DFT results

Formula  Symmetry  System  Functional  Remark  Result
Ba substitutional at the Mo site of freestanding single-layer 2H-MoS2  -  -  HSE  the same atoms are lower as another defect; such sites, shapes and spins missed their lab check  Bader charge of Ba for the defect in charge state -1 1.27 e; d_NN(Ba–S), q = -2 2.73 Å; Bader charge of Ba for the defect in charge state -2 1.25 e
disilicon dinitride oxide  Cmc21  Si-site Ba (Ba_Si)  r²SCAN  this charge state isn't settled  Bader charge of the Ba atom in charge state +3 1.57 e; Bader charge of the Ba atom in charge state +2 1.55 e; Bader charge of the Ba atom in charge state +1 1.52 e
α-stannous oxide  P4/nmm  Sn-site Ba (Ba_Sn)  r²SCAN+rVV10  -  Bader charge of the Ba atom in charge state 0 1.46 e
4H-SiC  P63mc  Ba on C's site, on the 2b site with 4 Si neighbours at a mean 1.88 Å  r²SCAN  -  Bader charge of the Ba atom in charge state +5 1.29 e; Bader charge of the Ba atom in charge state +3 1.29 e; Bader charge of the Ba atom in charge state +2 1.27 e; Bader charge of the Ba atom in charge state 0 1.24 e; Bader charge of the Ba atom in charge state -1 1.21 e; Bader charge of the Ba atom in charge state -2 1.20 e